{"compound": "elementary step SiHN(C(CH₃)(NCH(CH₃)₂))(CH(CH₃)₂)(ads) → SiN(C(CH₃)(NCH(CH₃)₂))(CH(CH₃)₂)(ads) + H(ads) on NiSi(010) with Ni/Si termination, indexed with axes b < a < c", "method": "optB88-vdW//rev-vdW-DF2", "remark": "the same calculation in rev-vdW-DF2 missed its lab check", "forward activation barrier from the adsorbed reactant [eV]": 0.63}
{"compound": "the reaction Co(tmeda)Cl2* → Co(CH3N(CH2)CH2CH2N(CH3)CH3)Cl2* + H* on Co/Si-terminated CoSi2(110)", "system": "tmeda: tetramethylethylenediamine", "method": "RPBE//rev-vdW-DF2", "forward activation barrier from the adsorbed reactant [eV]": 1.39, "TS energy vs. gas-phase reactant [eV]": 1.33}
{"compound": "the reaction Al(CH3CH(CH2)CH3)3Cl* → Al(CH3CH(CH2)CH3)2Cl* + CH3CH(CH2)CH3* on Al-terminated NiAl(100)", "method": "rev-vdW-DF2", "remark": "this method missed its lab check", "forward activation barrier from the adsorbed reactant [eV]": 0.34}
{"compound": "reaction SiH3Cl* → SiH3* + Cl* on Si-terminated C54-TiSi2(111) precovered with 3.9 (Cp) per nm²", "system": "slab area 1.82 × 10⁻¹⁴ cm² per cell", "method": "rev-vdW-DF2", "remark": "this method missed its lab check on clean surfaces' barriers; the layer has a lower arrangement that the search missed; the surface itself rearranges; DFT didn't follow the whole path", "forward activation barrier from the adsorbed reactant [eV]": 1.11, "TS energy vs. gas-phase reactant [eV]": 0.72}
{"compound": "step NH₃* → NH₂* + H* on N-precovered CsCl-type RuSi(110) (Ru/Si termination, 6.2 N nm⁻²)", "system": "slab area 0.97 × 10⁻¹⁴ cm² per cell", "method": "r2SCAN+rVV10//rev-vdW-DF2", "remark": "the same calculation in rev-vdW-DF2 missed its lab check on clean surfaces' barriers; the surface itself rearranges", "forward activation barrier from the adsorbed reactant [eV]": 1.60, "transition-state destabilization relative to the clean surface, both energies referenced to the gas (positive = less stable) [eV]": -0.44}
{"compound": "bond scission in (CH₃)₂NNH₂* to give N(CH₃)₂* and NH₂* on Mo(110) with a pre-existing CH₂CHCHCH₂ adlayer of density 1.8 nm⁻²", "system": "slab area 1.12 × 10⁻¹⁴ cm² per cell", "method": "r2SCAN+rVV10//rev-vdW-DF2", "remark": "the same calculation in rev-vdW-DF2 missed its lab check on clean surfaces' barriers; the layer has a lower arrangement that the search missed", "forward activation barrier from the adsorbed reactant [eV]": 0.29, "transition-state destabilization relative to the clean surface, both energies referenced to the gas (positive = less stable) [eV]": 0.27}
{"compound": "reaction Rh(EtCp)(chd)* → Rh(EtCp)* + chd* on Rh(111) precovered with 1.3 (EtCp) per nm²", "system": "1.57 nm² cell, chd: 1,3-cyclohexadiene", "method": "rev-vdW-DF2", "remark": "this method missed its lab check on clean surfaces' barriers; a lower path may have been missed; only an estimate, as no saddle converged", "forward activation barrier from the adsorbed reactant [eV]": 2.77, "TS energy vs. gas-phase reactant [eV]": 1.59}
{"compound": "reaction Ru(chd)(CO)₃* → Ru(cyclo[CH₂CHCHCHCHCH])(CO)₃* + H* on Ru(101̄5) precovered with 5.9 CO per nm²", "system": "1.69 nm² cell, chd: 1,3-cyclohexadiene", "method": "r2SCAN+rVV10//rev-vdW-DF2", "remark": "the same calculation in rev-vdW-DF2 missed its lab check on clean surfaces' barriers; the barrier may be far too high, as the path may not begin at the reactant's lowest pose", "forward activation barrier from the adsorbed reactant [eV]": 1.57}
{"compound": "bond-breaking step CH₃CH₂I* → CH₃CHI* + hydrogen adatom on iridium (111) with a preadsorbed PF₃ density of 2.9 nm⁻²", "system": "slab area 1.03 × 10⁻¹⁴ cm² per cell", "method": "RPBE//rev-vdW-DF2", "remark": "further bonds break past the saddle", "forward activation barrier from the adsorbed reactant [eV]": 1.48, "transition-state destabilization relative to the clean surface, both energies referenced to the gas (positive = less stable) [eV]": 0.39}
{"compound": "dissociative step SiH₂SiH₂* → 2 SiH₂* on the Si-terminated Mo₃Si(110) slab precovered to 5.9 O nm⁻²", "system": "slab area 1.35 × 10⁻¹⁴ cm² per cell", "method": "RPBE//rev-vdW-DF2", "remark": "an adsorbate has partly split; the saddle has no imaginary mode on a rigid slab; the layer rearranges into a higher form than its reference, and a lower one may exist", "forward activation barrier from the adsorbed reactant [eV]": 0.37}
{"compound": "elementary step SiH₃CH₃* → SiH₂CH₃* + H* on the Rh-precovered (20.2 per nm²) Si-terminated RhSi(011) surface of MnP type, axes b < a < c", "system": "slab area 1.58 × 10⁻¹⁴ cm² per cell", "method": "r2SCAN+rVV10//rev-vdW-DF2", "remark": "the same calculation in rev-vdW-DF2 missed its lab check on clean surfaces' barriers; it may split as it lands; the saddle has no imaginary mode on a rigid slab; the saddle is mainly another motion than the bond's breaking; further bonds break past the saddle", "forward activation barrier from the adsorbed reactant [eV]": 0.02}
{"compound": "reaction Mo((CH3)3CN)2(N(CH3)2)2* → Mo((CH3)3CN)(N(CH3)2)2* + (CH3)3CN* on Si-terminated tetragonal MoSi2(112) precovered with 19.4 Mo per nm²", "system": "slab area 1.65 × 10⁻¹⁴ cm² per cell", "method": "r2SCAN+rVV10//rev-vdW-DF2", "remark": "the same calculation in rev-vdW-DF2 missed its lab check on clean surfaces' barriers; an adsorbed state may be short-lived; only an estimate, as no saddle converged", "forward activation barrier from the adsorbed reactant [eV]": 0.37}
{"compound": "C₂H₂(ads) → 2 CH(ads) on Ni₂Al₃(101̄1) with Al termination", "method": "rev-vdW-DF2", "remark": "this method missed its lab check", "forward activation barrier from the adsorbed reactant [eV]": 1.91, "TS energy vs. gas-phase reactant [eV]": -0.99}
{"compound": "reaction Al(CH3)3* → Al(CH3)2* + CH3* on Al-terminated RuAl(100) precovered with 1.2 (EtCp) per nm²", "system": "slab area 1.61 × 10⁻¹⁴ cm² per cell", "method": "RPBE//rev-vdW-DF2", "remark": "the barrier may be too high, as the path starts above the reactants' lowest state; the saddle has no imaginary mode on a rigid slab; the layer rearranges into a higher form than its reference, and a lower one may exist; the search may have missed a lower arrangement of the layer", "forward activation barrier from the adsorbed reactant [eV]": 0.68, "TS energy vs. gas-phase reactant [eV]": 0.55}
{"compound": "dissociation of adsorbed SiH₂I₂ into SiH₂I* and I* on Si-terminated NiSi₂(111) bearing 1.7 PF₃ per nm²", "system": "slab area 1.15 × 10⁻¹⁴ cm² per cell", "method": "optB88-vdW//rev-vdW-DF2", "remark": "the same calculation in rev-vdW-DF2 missed its lab check on clean surfaces' barriers; an adsorbed state may be short-lived; only an estimate, as no saddle converged", "forward activation barrier from the adsorbed reactant [eV]": 0.14, "reverse activation barrier from the separately adsorbed products [eV]": 1.39}
{"compound": "reaction NiO(iPr-dad)* → NiO* + iPr-dad* on Ni(111)", "system": "iPr-dad: 1,4-diisopropyl-1,4-diazabutadiene", "method": "RPBE//rev-vdW-DF2", "forward activation barrier from the adsorbed reactant [eV]": 1.34}
{"compound": "Ti(CH₂)(CH₃)* fragmentation step giving Ti(CH₃)* + CH₂* on a Ti₅Si₃(0001) slab with an Si/Ti mixed termination", "method": "rev-vdW-DF2", "remark": "this method missed its lab check; the program warned about an electronic state", "forward activation barrier from the adsorbed reactant [eV]": 0.05}
{"compound": "the reaction SiH3Cl* → SiH3* + Cl* on Si-terminated tetragonal WSi2(112) precovered with 4.8 CH3 per nm²", "system": "1.24 nm² cell", "method": "optB88-vdW//rev-vdW-DF2", "remark": "the same calculation in rev-vdW-DF2 missed its lab check on clean surfaces' barriers; the barrier may be too high, as the path starts above the reactants' lowest state; the surface itself rearranges; the layer rearranges into a higher form than its reference, and a lower one may exist; DFT didn't follow the whole path", "forward activation barrier from the adsorbed reactant [eV]": 1.53, "reverse activation barrier from the separately adsorbed products [eV]": 1.18, "TS energy vs. gas-phase reactant [eV]": 1.22}
{"compound": "reaction HfCp(NH)Cl3* → HfCpCl3* + NH* on Hf/N-terminated HfN(100)", "method": "rev-vdW-DF2", "remark": "this method missed its lab check", "forward activation barrier from the adsorbed reactant [eV]": 2.03}
{"compound": "reaction Sc(Me-amd)3* → Sc(Me-amd)2* + Me-amd* on Al/Sc-terminated Al3Sc(111) precovered with 2.5 CH3CH(CH2)CH3 per nm²", "system": "2.03 nm² cell, Me-amd: N,N'-dimethylacetamidinate", "method": "r2SCAN+rVV10//rev-vdW-DF2", "remark": "the same calculation in rev-vdW-DF2 missed its lab check on clean surfaces' barriers", "forward activation barrier from the adsorbed reactant [eV]": 1.24, "TS energy vs. gas-phase reactant [eV]": -0.82, "transition-state destabilization relative to the clean surface, both energies referenced to the gas (positive = less stable) [eV]": 1.69}
{"compound": "reaction AlH2(N(CH3)3)* → AlH(N(CH3)3)* + H* on Al/Cu-terminated η2-CuAl(001) (axes b < c < a)", "method": "r2SCAN+rVV10//rev-vdW-DF2", "remark": "the same calculation in rev-vdW-DF2 missed its lab check", "forward activation barrier from the adsorbed reactant [eV]": 0.71}
{"compound": "the reaction SiH2Cl2* → SiHCl2* + H* on Co/Si-terminated CoSi(100) precovered with 1.9 (Cp) per nm²", "system": "1.56 nm² cell", "method": "optB88-vdW//rev-vdW-DF2", "remark": "the same calculation in rev-vdW-DF2 missed its lab check on clean surfaces' barriers", "forward activation barrier from the adsorbed reactant [eV]": 0.29, "reverse activation barrier from the separately adsorbed products [eV]": 0.20, "TS energy vs. gas-phase reactant [eV]": -1.56}
{"compound": "the reaction Ta(CH3OH)N* → TaN* + CH3OH* on N-terminated ε-TaN(10-11)", "method": "optB88-vdW//rev-vdW-DF2", "remark": "the same calculation in rev-vdW-DF2 missed its lab check", "forward activation barrier from the adsorbed reactant [eV]": 1.00}
{"compound": "elementary step C₂H₄* → 2 CH₂* on HfSi(210) with Si termination (indexed with b < c < a)", "method": "r2SCAN+rVV10//rev-vdW-DF2", "remark": "the same calculation in rev-vdW-DF2 missed its lab check", "forward activation barrier from the adsorbed reactant [eV]": 1.30, "TS energy vs. gas-phase reactant [eV]": 0.41}